Relaxed structures from a DFT study of a Ga dangling bond (backed by three N) near the interface of SiO2 on the polar faces of GaN

They can include metastable forms and reference structures, such as a clean host or a free molecule. Learned potentials proposed many of the starting structures, and made any amorphous part.

A reaction's end (Ga79H9N76O73Si33), relaxed in r2SCAN:
270
Lattice="11.4786 0 0 -0.4415 11.4701 0 0.483 -0.349 25.1699" pbc="T T T"
N 2.326 8.867 0.425
N 8.484 7.221 0.505
N 4.624 11.137 0.592
N 9.411 4.201 0.69
N 6.279 4.901 0.734
N 3.253 5.753 0.706
N 0.145 6.496 0.713
N 5.438 8.037 0.675
N 1.916 0.48 0.843
N 1.041 3.488 0.841
N 10.737 9.582 0.818
N 7.751 10.379 0.836
N 10.345 1.207 0.896
N 7.23 1.946 0.885
N 4.146 2.743 0.957
Ga 10.282 7.754 1.249
Ga 4.101 9.371 1.206
Ga 3.749 0.904 1.34
Ga 8.046 5.45 1.264
Ga 1.909 7.08 1.256
Ga 7.228 8.572 1.319
Ga 1.056 10.108 1.314
Ga 6.788 0.136 1.379
Ga 9.01 2.45 1.431
Ga 2.796 4.015 1.427
Ga 11.152 4.755 1.36
Ga 5.03 6.224 1.36
Ga 0.593 1.724 1.495
Ga 5.916 3.207 1.518
Ga 9.485 10.909 1.488
N 1.936 7.064 3.236
N 10.288 7.794 3.237
N 4.131 9.336 3.205
N 6.796 0.14 3.339
N 3.718 0.908 3.32
N 11.183 4.739 3.316
N 8.101 5.51 3.251
N 5.029 6.273 3.3
N 7.232 8.555 3.27
N 1.058 10.087 3.273
N 0.621 1.696 3.412
N 8.994 2.454 3.381
N 5.915 3.208 3.429
N 2.806 3.996 3.358
N 9.458 10.865 3.409
Ga 3.258 5.79 3.933
Ga 0.158 6.54 3.894
Ga 8.546 7.276 3.932
Ga 5.456 8.068 3.909
Ga 2.389 8.833 3.915
Ga 10.778 9.559 3.944
Ga 4.587 11.096 3.946
Ga 1.951 0.395 3.955
Ga 10.329 1.187 4.023
Ga 7.239 1.918 4.01
Ga 4.129 2.698 3.986
Ga 1.04 3.491 3.991
Ga 9.414 4.252 3.968
Ga 6.359 5.015 3.974
Ga 7.68 10.333 3.969
N 1.943 0.396 5.907
N 7.239 1.929 5.947
N 4.138 2.71 5.933
N 1.048 3.477 5.922
N 9.419 4.247 5.921
N 6.36 5.016 5.921
N 3.283 5.782 5.877
N 0.174 6.537 5.865
N 8.554 7.284 5.895
N 5.481 8.063 5.88
N 2.402 8.839 5.874
N 10.79 9.574 5.897
N 7.695 10.335 5.924
N 4.603 11.101 5.907
N 10.338 1.176 5.966
Ga 3.707 0.907 6.525
Ga 5.92 3.228 6.547
Ga 2.809 4.01 6.53
Ga 11.197 4.747 6.523
Ga 1.955 7.051 6.488
Ga 10.318 7.804 6.53
Ga 6.814 0.14 6.558
Ga 0.641 1.685 6.567
Ga 9.005 2.452 6.57
Ga 8.108 5.518 6.597
Ga 5.04 6.287 6.557
Ga 7.242 8.559 6.564
Ga 4.166 9.32 6.551
Ga 1.066 10.09 6.554
Ga 9.469 10.844 6.565
N 1.983 7.053 8.417
N 6.835 0.145 8.51
N 3.715 0.914 8.466
N 0.67 1.684 8.52
N 9.009 2.437 8.51
N 5.922 3.234 8.496
N 2.796 4.028 8.465
N 11.195 4.732 8.464
N 5.058 6.284 8.521
N 10.315 7.807 8.481
N 7.261 8.566 8.53
N 4.191 9.316 8.522
N 1.075 10.089 8.522
N 9.498 10.842 8.522
N 8.097 5.51 8.568
Ga 4.12 2.738 9.029
Ga 0.213 6.534 8.994
Ga 10.369 1.179 9.127
Ga 7.234 1.946 9.141
Ga 1.052 3.489 9.148
Ga 9.439 4.218 9.146
Ga 3.281 5.79 9.149
Ga 2.4 8.803 9.115
Ga 4.612 11.137 9.08
Ga 1.98 0.396 9.177
Ga 6.322 4.991 9.237
Ga 8.57 7.293 9.201
Ga 5.526 8.035 9.2
Ga 10.802 9.554 9.196
Ga 7.734 10.349 9.176
N 4.064 2.772 10.915
N 0.276 6.539 10.864
N 10.411 1.188 11.046
N 4.612 11.156 11.042
N 7.201 1.949 11.093
N 1.012 3.508 11.131
N 9.426 4.193 11.094
N 3.302 5.801 11.071
N 2.453 8.799 11.07
N 7.792 10.372 11.117
N 2.032 0.383 11.17
N 8.565 7.28 11.188
N 5.552 8.059 11.23
N 10.846 9.488 11.206
N 6.268 4.964 11.257
Ga 4.205 9.361 11.46
Ga 3.824 1.035 11.646
Ga 11.176 4.859 11.596
Ga 6.853 0.151 11.708
Ga 0.673 1.684 11.726
Ga 9.009 2.393 11.719
Ga 5.788 3.118 11.716
Ga 2.809 4.041 11.736
Ga 10.407 7.616 11.66
Ga 8.076 5.451 11.758
Ga 1.957 7.01 11.762
Ga 1.15 10.026 11.817
Ga 9.576 10.874 11.757
Ga 7.327 8.635 11.914
Ga 4.968 6.289 11.963
O 10.681 6.025 13.079
O 4.883 2.034 13.191
H 2.813 3.995 13.266
H 1.729 6.947 13.269
O 6.041 11.156 13.395
O 10.516 -0.159 13.466
O 8.824 1.913 13.463
N 1.238 1.469 13.642
O 8.199 5.317 13.553
O 1.405 9.828 13.613
O 7.434 8.951 13.723
H 1.471 0.479 13.765
O 4.74 6.414 13.789
H 2.046 2.031 13.919
Si 9.619 5.582 14.242
Si 9.566 0.8 14.367
H 0.523 1.638 14.35
Si 6.896 10.3 14.462
Si 4.926 2.408 14.792
O 6.008 3.63 14.877
O 3.086 8.105 14.934
Si 2.27 9.504 14.929
O 10.106 4.237 14.983
O 3.35 10.724 15.001
Si 3.865 6.689 15.121
O 8.081 11.252 15.076
O 3.442 2.893 15.283
O 2.757 5.479 15.323
O 9.606 6.82 15.289
O 10.503 1.648 15.441
O 5.377 1.174 15.729
O 0.925 3.454 15.732
O 5.836 10.084 15.684
Si 2.445 4.013 15.938
Si 10.812 3.173 15.959
O 7.328 5.826 16.018
Si 4.589 11.07 15.992
Si 6.73 4.306 16.166
O 1.36 9.559 16.25
Si 8.477 6.928 16.431
O 4.714 6.779 16.543
O 7.844 3.273 16.713
O 8.107 8.498 16.655
O 10.372 9.923 16.896
O 5.572 4.439 17.297
O 10.279 3.3 17.494
O 2.624 4.073 17.518
Si 0.379 9.614 17.506
Si 8.894 9.641 17.51
O 4.118 10.837 17.514
O 7.939 10.924 17.74
Si 5.214 5.928 17.856
O 9.067 6.45 17.862
Si 8.742 3.174 18.069
O 0.433 8.19 18.298
O 0.848 10.813 18.516
O 6.551 6.425 18.681
O 8.495 1.794 18.852
Si 2.692 4.854 18.918
O 4.016 5.795 18.93
Si 4.776 -0.15 19.042
Si 7.901 0.302 19.045
O 9.258 9.166 19.024
O 8.29 4.35 19.098
O 1.398 5.805 19.124
Si 8.084 5.963 19.061
O 6.312 0.307 19.199
O 3.889 1.188 19.278
Si 0.933 7.296 19.559
O 2.787 3.662 19.986
O 3.934 10.069 20.011
Si 1.116 -0.154 20.061
O 2.226 8.018 20.206
O 1.577 1.376 20.337
Si 3.043 2.106 20.319
Si 9.347 10.089 20.364
O 8.055 11.057 20.381
O 10.603 11.102 20.44
O 8.557 6.612 20.455
O 11.192 7.113 20.628
Si 2.795 9.353 20.926
O 1.567 10.402 21.046
Si 9.738 7.352 21.287
O 9.452 8.938 21.479
O 3.925 2.198 21.669
O 5.359 0.054 22.314
O 3.224 8.915 22.435
Si 4.838 1.491 22.788
O 9.66 6.747 22.811
O 5.737 8.976 23.388
O 6.062 2.254 23.541
O 4.947 4.489 23.488
O 11.087 4.6 23.524
O 2.352 5.059 23.55
O 1.121 7.661 23.513
O 9.809 2.236 23.605
O 8.389 4.417 23.621
O 6.991 6.573 23.646
O 1.149 1.198 23.719
O 7.814 -0.238 23.785
O 4.296 6.927 23.791
O 8.334 8.644 23.832
Si 2.301 8.706 23.773
Ga 5.624 10.719 23.76
O 9.938 10.66 23.808
Ga 0.784 5.906 23.923
Si 8.544 7.058 23.939
O 1.672 10.213 23.865
O 3.726 1.045 23.951
Si 9.819 3.775 24.035
Ga 6.628 4.016 23.954
Ga 10.884 0.9 24.094
Si 3.803 5.397 24.079
Si 5.756 7.577 24.074
Si 8.472 10.181 24.235
Si 2.338 0.29 24.255
H 7.689 1.564 25.029
H 1.531 3.085 24.987
H 11.166 9.351 24.971
H 4.711 2.418 25.112

A reaction's end (Ga79H9N76O73Si33), relaxed in r2SCAN:
270
Lattice="11.4786 0 0 -0.4415 11.4701 0 0.483 -0.349 25.1699" pbc="T T T"
N 2.314 8.869 0.425
N 8.47 7.223 0.504
N 4.609 11.134 0.593
N 9.393 4.203 0.687
N 6.263 4.902 0.732
N 3.237 5.754 0.703
N 0.129 6.499 0.707
N 5.424 8.034 0.674
N 1.902 0.482 0.841
N 1.024 3.49 0.837
N 10.722 9.584 0.813
N 7.734 10.376 0.833
N 10.328 1.208 0.893
N 7.21 1.944 0.883
N 4.128 2.743 0.955
Ga 10.266 7.757 1.244
Ga 4.086 9.368 1.209
Ga 3.735 0.903 1.338
Ga 8.027 5.452 1.26
Ga 1.894 7.082 1.251
Ga 7.211 8.571 1.319
Ga 1.04 10.11 1.31
Ga 6.773 0.134 1.38
Ga 8.99 2.45 1.423
Ga 2.778 4.016 1.424
Ga 11.134 4.758 1.353
Ga 5.013 6.224 1.359
Ga 0.577 1.725 1.49
Ga 5.898 3.207 1.516
Ga 9.468 10.909 1.484
N 8.073 5.514 3.247
N 1.916 7.066 3.23
N 10.264 7.799 3.232
N 4.11 9.335 3.209
N 6.773 0.14 3.34
N 3.699 0.907 3.317
N 11.16 4.743 3.31
N 5.007 6.275 3.3
N 7.206 8.557 3.272
N 1.037 10.087 3.27
N 0.6 1.697 3.408
N 8.968 2.454 3.372
N 5.892 3.21 3.428
N 2.786 3.996 3.356
N 9.434 10.865 3.404
Ga 1.931 0.395 3.949
Ga 3.235 5.793 3.929
Ga 0.137 6.548 3.883
Ga 8.522 7.279 3.928
Ga 5.432 8.067 3.916
Ga 2.366 8.833 3.917
Ga 10.756 9.563 3.94
Ga 4.565 11.096 3.95
Ga 10.303 1.188 4.012
Ga 7.213 1.919 4.008
Ga 4.107 2.696 3.985
Ga 1.017 3.494 3.983
Ga 9.385 4.254 3.951
Ga 6.331 5.016 3.976
Ga 7.657 10.334 3.97
N 1.922 0.393 5.899
N 7.206 1.929 5.947
N 4.112 2.704 5.933
N 1.02 3.483 5.914
N 9.377 4.251 5.9
N 6.321 5.016 5.927
N 3.255 5.785 5.873
N 0.149 6.553 5.85
N 8.524 7.289 5.891
N 5.451 8.061 5.891
N 2.375 8.84 5.878
N 10.764 9.581 5.893
N 7.666 10.338 5.927
N 4.575 11.1 5.913
N 10.307 1.179 5.952
Ga 3.679 0.904 6.535
Ga 0.613 1.679 6.54
Ga 2.79 4.011 6.516
Ga 11.153 4.765 6.481
Ga 1.93 7.05 6.491
Ga 10.287 7.813 6.522
Ga 6.785 0.141 6.566
Ga 8.974 2.456 6.554
Ga 5.889 3.226 6.555
Ga 8.072 5.523 6.588
Ga 5.003 6.286 6.574
Ga 7.213 8.562 6.569
Ga 4.136 9.322 6.56
Ga 1.039 10.092 6.557
Ga 9.441 10.848 6.562
N 2.778 4.022 8.449
N 11.13 4.767 8.406
N 1.959 7.046 8.425
N 6.802 0.147 8.521
N 3.682 0.907 8.483
N 0.641 1.679 8.484
N 8.973 2.443 8.491
N 5.887 3.23 8.51
N 5.007 6.279 8.55
N 10.274 7.823 8.473
N 7.226 8.57 8.537
N 4.157 9.318 8.533
N 1.046 10.093 8.526
N 9.47 10.851 8.517
N 8.049 5.519 8.556
Ga 4.086 2.726 9.039
Ga 0.99 3.513 9.028
Ga 0.173 6.552 8.972
Ga 10.342 1.194 9.107
Ga 7.209 1.947 9.149
Ga 9.392 4.226 9.118
Ga 2.364 8.801 9.129
Ga 4.583 11.134 9.102
Ga 1.939 0.401 9.195
Ga 6.288 4.991 9.247
Ga 3.232 5.768 9.186
Ga 8.536 7.294 9.198
Ga 5.491 8.037 9.204
Ga 10.773 9.563 9.198
Ga 7.712 10.355 9.181
N 0.233 6.581 10.841
N 4.03 2.736 10.942
N 0.896 3.573 10.934
N 10.392 1.219 11.017
N 7.181 1.95 11.105
N 9.364 4.203 11.06
N 3.23 5.712 11.147
N 2.411 8.787 11.08
N 7.786 10.38 11.123
N 4.59 11.142 11.077
N 1.983 0.391 11.209
N 8.53 7.273 11.188
N 5.515 8.052 11.233
N 10.821 9.501 11.208
N 6.231 4.959 11.275
Ga 11.107 4.891 11.508
Ga 4.16 9.346 11.473
Ga 2.651 3.886 11.648
Ga 6.842 0.15 11.723
Ga 3.785 1 11.688
Ga 0.649 1.753 11.72
Ga 8.996 2.404 11.723
Ga 5.765 3.107 11.729
Ga 10.367 7.641 11.651
Ga 9.585 10.912 11.746
Ga 8.043 5.448 11.779
Ga 1.903 7.002 11.779
Ga 7.306 8.638 11.904
Ga 1.112 10.044 11.871
Ga 4.933 6.286 11.958
O 10.678 5.998 13.048
N 1.698 2.62 13.142
O 4.898 2.012 13.221
H 3.845 3.961 13.315
H 1.706 6.909 13.291
O 10.716 -0.048 13.387
O 6.117 11.194 13.432
O 8.91 1.909 13.469
H 3.929 4.694 13.458
O 8.23 5.237 13.565
O 1.462 9.728 13.618
H 1.12 3.234 13.713
O 7.456 8.935 13.706
H 2.176 2.057 13.842
O 4.753 6.458 13.806
Si 9.658 5.527 14.236
Si 9.718 0.811 14.346
Si 6.989 10.305 14.456
Si 4.991 2.368 14.831
O 6.057 3.607 14.898
Si 2.31 9.497 14.95
O 10.216 4.203 14.964
O 3.078 8.07 15.019
O 3.448 10.667 14.985
O 8.256 11.188 14.999
Si 3.894 6.687 15.166
O 2.828 5.424 15.309
O 9.64 6.773 15.275
O 3.525 2.862 15.363
O 10.581 1.623 15.476
O 5.951 10.09 15.703
O 5.456 1.138 15.752
O 1.005 3.446 15.807
Si 10.892 3.135 15.971
Si 2.526 3.982 15.999
O 7.356 5.824 16.023
Si 4.668 11.032 15.996
Si 6.778 4.298 16.181
O 1.416 9.614 16.276
Si 8.524 6.911 16.426
O 4.747 6.757 16.58
O 8.168 8.483 16.644
O 7.906 3.279 16.715
O 10.415 9.924 16.895
O 5.626 4.426 17.322
O 10.338 3.297 17.5
Si 0.419 9.635 17.516
Si 8.937 9.638 17.502
O 4.17 10.809 17.515
O 2.72 4.101 17.565
O 7.969 10.915 17.724
Si 5.269 5.912 17.891
O 9.119 6.434 17.856
Si 8.805 3.168 18.07
O 0.477 8.205 18.305
O 0.87 10.829 18.536
O 6.612 6.417 18.694
O 8.544 1.783 18.842
Si 4.808 -0.142 19.036
Si 7.933 0.298 19.028
Si 2.75 4.877 18.966
O 4.089 5.797 18.988
O 9.299 9.171 19.02
O 8.352 4.339 19.106
O 1.455 5.829 19.142
Si 8.145 5.951 19.063
O 6.343 0.324 19.187
O 3.91 1.195 19.263
Si 0.975 7.317 19.571
O 2.811 3.673 20.022
O 3.963 10.092 20.024
Si 1.136 -0.139 20.076
O 2.264 8.042 20.218
O 1.6 1.391 20.343
Si 3.07 2.11 20.318
Si 9.374 10.091 20.362
O 8.075 11.049 20.368
O 8.612 6.605 20.455
O 10.623 11.112 20.458
O 11.236 7.128 20.642
Si 2.825 9.379 20.941
O 1.593 10.423 21.061
Si 9.776 7.358 21.295
O 9.478 8.941 21.479
O 3.957 2.193 21.663
O 5.36 0.046 22.323
O 3.236 8.936 22.453
Si 4.843 1.484 22.796
O 9.676 6.755 22.821
O 5.741 8.97 23.387
O 4.935 4.482 23.488
O 11.08 4.595 23.525
O 2.342 5.058 23.546
O 1.124 7.66 23.504
O 6.061 2.249 23.555
O 9.793 2.236 23.604
O 8.379 4.421 23.616
O 6.988 6.572 23.643
O 1.137 1.202 23.718
O 7.805 -0.237 23.787
O 4.291 6.923 23.787
O 8.332 8.645 23.824
Si 2.294 8.712 23.775
Ga 5.617 10.71 23.768
O 9.928 10.661 23.809
O 3.715 1.043 23.945
Ga 0.773 5.907 23.917
Si 8.542 7.06 23.936
O 1.651 10.213 23.868
Si 9.807 3.776 24.032
Ga 6.619 4.016 23.953
Ga 10.872 0.902 24.09
Si 3.792 5.395 24.076
Si 5.75 7.572 24.073
Si 8.462 10.181 24.233
Si 2.325 0.291 24.252
H 7.663 1.561 25.027
H 1.515 3.088 24.983
H 11.151 9.356 24.967
H 4.693 2.419 25.11

A reaction's end (Ga79H9N76O73Si33), relaxed in HSE06:
270
Lattice="11.4786 0 0 -0.4415 11.4701 0 0.483 -0.349 25.1699" pbc="T T T"
N 2.331 8.87 0.438
N 8.487 7.227 0.509
N 4.626 11.141 0.606
N 9.415 4.205 0.699
N 6.281 4.903 0.742
N 3.257 5.755 0.714
N 0.149 6.498 0.724
N 5.441 8.039 0.688
N 10.741 9.586 0.826
N 7.752 10.379 0.85
N 1.921 0.481 0.854
N 10.346 1.211 0.905
N 7.233 1.948 0.897
N 1.044 3.49 0.851
N 4.148 2.743 0.965
Ga 4.104 9.374 1.215
Ga 8.047 5.454 1.264
Ga 1.913 7.083 1.263
Ga 10.287 7.758 1.255
Ga 7.231 8.572 1.325
Ga 1.059 10.109 1.32
Ga 6.791 0.138 1.389
Ga 3.752 0.906 1.352
Ga 9.012 2.455 1.438
Ga 2.799 4.016 1.432
Ga 11.155 4.758 1.367
Ga 5.033 6.226 1.365
Ga 0.595 1.726 1.499
Ga 5.917 3.208 1.523
Ga 9.488 10.912 1.492
N 1.938 7.066 3.241
N 10.29 7.797 3.241
N 4.133 9.338 3.211
N 6.797 0.142 3.346
N 3.72 0.91 3.328
N 11.185 4.742 3.321
N 8.103 5.513 3.252
N 5.031 6.276 3.304
N 7.233 8.557 3.275
N 1.06 10.089 3.278
N 0.622 1.698 3.416
N 8.996 2.458 3.385
N 5.916 3.211 3.434
N 2.808 3.998 3.363
N 9.46 10.867 3.412
Ga 3.26 5.793 3.935
Ga 0.16 6.543 3.896
Ga 8.548 7.278 3.933
Ga 5.458 8.07 3.912
Ga 2.391 8.835 3.918
Ga 10.78 9.562 3.945
Ga 4.589 11.098 3.95
Ga 1.951 0.397 3.957
Ga 10.33 1.19 4.024
Ga 7.24 1.922 4.011
Ga 4.13 2.701 3.989
Ga 1.042 3.493 3.992
Ga 9.415 4.256 3.969
Ga 6.361 5.018 3.974
Ga 7.683 10.335 3.97
N 1.943 0.398 5.907
N 7.24 1.932 5.947
N 4.138 2.712 5.934
N 1.048 3.479 5.922
N 9.419 4.25 5.921
N 6.36 5.018 5.92
N 3.283 5.784 5.878
N 0.174 6.54 5.865
N 8.555 7.286 5.895
N 5.482 8.065 5.881
N 2.402 8.841 5.875
N 10.79 9.575 5.897
N 7.696 10.337 5.924
N 4.603 11.102 5.909
N 10.339 1.178 5.965
Ga 3.707 0.91 6.523
Ga 5.92 3.231 6.544
Ga 2.809 4.012 6.528
Ga 11.196 4.75 6.52
Ga 1.955 7.053 6.486
Ga 10.319 7.806 6.528
Ga 4.166 9.321 6.55
Ga 6.815 0.143 6.554
Ga 0.641 1.688 6.563
Ga 9.005 2.455 6.566
Ga 8.108 5.52 6.594
Ga 5.04 6.288 6.554
Ga 7.243 8.561 6.561
Ga 1.066 10.092 6.551
Ga 9.47 10.846 6.561
N 1.981 7.054 8.414
N 6.834 0.148 8.503
N 3.714 0.916 8.462
N 0.67 1.686 8.515
N 9.009 2.44 8.505
N 5.922 3.237 8.491
N 2.796 4.03 8.461
N 11.193 4.734 8.459
N 5.057 6.285 8.516
N 10.314 7.81 8.479
N 7.26 8.568 8.525
N 4.19 9.317 8.522
N 1.073 10.092 8.516
N 9.498 10.844 8.516
N 8.096 5.513 8.563
Ga 4.12 2.741 9.019
Ga 0.21 6.536 8.988
Ga 10.368 1.18 9.117
Ga 7.233 1.949 9.132
Ga 1.051 3.492 9.141
Ga 9.438 4.221 9.139
Ga 3.28 5.792 9.141
Ga 2.396 8.805 9.107
Ga 4.613 11.14 9.07
Ga 1.979 0.398 9.17
Ga 6.322 4.993 9.232
Ga 8.569 7.296 9.195
Ga 5.527 8.035 9.192
Ga 10.802 9.557 9.191
Ga 7.733 10.351 9.166
N 4.064 2.773 10.905
N 0.27 6.542 10.858
N 10.411 1.191 11.034
N 4.609 11.157 11.031
N 7.199 1.952 11.082
N 1.007 3.512 11.12
N 9.424 4.196 11.084
N 3.301 5.803 11.061
N 2.45 8.803 11.06
N 7.79 10.376 11.105
N 2.032 0.384 11.163
N 8.562 7.284 11.18
N 5.549 8.062 11.219
N 10.845 9.49 11.199
N 6.268 4.966 11.251
Ga 4.203 9.362 11.433
Ga 3.823 1.037 11.626
Ga 11.171 4.862 11.587
Ga 10.402 7.621 11.647
Ga 6.851 0.154 11.692
Ga 0.672 1.687 11.712
Ga 9.009 2.395 11.703
Ga 5.786 3.12 11.704
Ga 2.805 4.042 11.719
Ga 1.955 7.012 11.747
Ga 9.574 10.878 11.743
Ga 8.078 5.454 11.752
Ga 1.149 10.027 11.814
Ga 7.323 8.643 11.902
Ga 4.965 6.291 11.954
O 10.674 6.027 13.07
O 4.878 2.053 13.182
H 2.811 3.99 13.254
H 1.722 6.948 13.259
O 8.834 1.92 13.446
O 6.041 11.175 13.382
O 10.505 -0.157 13.452
O 8.204 5.319 13.544
N 1.227 1.477 13.629
O 1.415 9.826 13.608
O 7.422 8.973 13.706
H 1.469 0.491 13.757
O 4.727 6.412 13.781
H 2.025 2.046 13.909
Si 9.619 5.582 14.237
H 0.505 1.64 14.33
Si 9.563 0.806 14.351
Si 6.891 10.32 14.446
Si 4.913 2.411 14.785
O 6 3.623 14.891
O 3.078 8.093 14.931
Si 2.263 9.489 14.929
O 10.109 4.242 14.982
O 3.341 10.704 15.018
O 8.518 -0.204 15.062
Si 3.857 6.679 15.114
O 3.43 2.898 15.273
O 2.748 5.475 15.312
O 9.596 6.812 15.29
O 10.505 1.653 15.421
O 5.346 1.171 15.717
O 0.918 3.454 15.735
O 5.836 10.1 15.669
Si 2.436 4.014 15.932
Si 10.808 3.172 15.953
O 7.324 5.814 16.021
Si 4.583 11.068 15.991
Si 6.724 4.297 16.176
O 1.348 9.529 16.245
Si 8.471 6.914 16.434
O 4.707 6.761 16.536
O 7.837 3.269 16.722
O 8.107 8.481 16.667
O 10.372 9.896 16.898
O 5.571 4.432 17.306
O 10.271 3.287 17.487
O 2.618 4.083 17.509
Si 0.377 9.59 17.505
Si 8.897 9.624 17.516
O 4.136 10.831 17.519
O 7.953 10.913 17.743
Si 5.211 5.921 17.854
O 9.058 6.431 17.861
Si 8.74 3.165 18.071
O 0.439 8.171 18.303
O 0.844 10.793 18.508
O 6.547 6.413 18.682
O 8.491 1.785 18.849
Si 2.694 4.846 18.916
O 4.014 5.791 18.927
Si 4.792 -0.17 19.048
Si 7.913 0.29 19.045
O 9.265 9.16 19.028
O 8.291 4.338 19.102
O 1.4 5.79 19.143
Si 8.079 5.949 19.061
O 6.328 0.278 19.21
O 3.912 1.167 19.29
Si 0.933 7.281 19.567
Si 1.126 -0.168 20.049
O 2.802 3.642 19.968
O 3.943 10.047 20.011
O 2.222 8.006 20.213
O 1.589 1.361 20.318
Si 3.054 2.091 20.313
Si 9.358 10.082 20.363
O 8.076 11.058 20.38
O 10.618 11.086 20.441
O 8.555 6.603 20.45
O 11.187 7.103 20.63
Si 2.8 9.338 20.925
O 1.581 10.394 21.031
Si 9.732 7.345 21.283
O 9.452 8.93 21.475
O 3.921 2.192 21.67
O 5.361 0.065 22.337
O 3.221 8.905 22.435
Si 4.832 1.499 22.797
O 9.644 6.752 22.809
O 5.731 8.982 23.41
O 6.045 2.273 23.547
O 4.96 4.521 23.488
O 11.083 4.618 23.538
O 1.133 7.663 23.536
O 9.824 2.249 23.614
O 8.391 4.421 23.639
O 2.363 5.064 23.562
O 1.151 1.19 23.74
O 6.989 6.583 23.659
O 7.814 -0.234 23.812
O 4.293 6.943 23.813
Si 2.314 8.704 23.784
O 8.331 8.651 23.842
Ga 5.627 10.726 23.775
O 9.933 10.665 23.832
Ga 0.796 5.908 23.935
Si 8.542 7.066 23.945
O 1.698 10.214 23.875
O 3.723 1.056 23.96
Si 9.823 3.786 24.046
Ga 6.629 4.024 23.958
Ga 10.884 0.905 24.103
Si 3.81 5.409 24.089
Si 5.757 7.584 24.09
Si 2.345 0.29 24.269
Si 8.47 10.183 24.253
H 7.692 1.563 25.043
H 1.535 3.085 24.999
H 11.169 9.355 24.981
H 4.713 2.408 25.121
